Li2CuVS3Se (space group No. 8) by r2SCAN+SOC -> excess enthalpy over a mechanical mixture of R3m Cu3VS3Se and R3m Li3VS3Se -3.738 meV per atom